First-principles data

| Compound | Symmetry | Theory | Heat of formation [eV per atom] |
|---|---|---|---|
| Cu3CsS2 | P-3m1, #164 | r²SCAN | -0.6 |
| CsVN2 | Fd-3m | r²SCAN | -1.0 |
| Sb4AsF15 | Ama2 | r²SCAN | -2.4 |
| SrInPO4 | Pnma | r2SCAN+rVV10 | -2.6 |
| Ru5Ni15Ti3P6 | Cm, #8 | PBEsol | -0.6 |
| Al3ZnLi4 | R3m, #160 | r²SCAN | -0.2 |
| BiAuRb2 | Cmcm, #63 | r2SCAN+rVV10 | -0.5 |
| Bi2SeI | R-3m, #166 | rev-vdW-DF2 | -0.3 |